{"compound": "Zr4V4SiGe3", "space_group": "Pm", "method": "r²SCAN", "mean distance d_avg of the 6 nearest atoms from the V site [Å]": 2.590}